{"compound": "cubic Ga6ZrDy", "space_group": "Fm-3m", "method": "BEEF-vdW", "enthalpy of formation [eV atom⁻¹]": -0.47}